DFT results

tetragonal SnNa$_{4}$Se$_{4}$ [No. 114] by DFT (PBE) → formation energy -0.93 eV atom⁻¹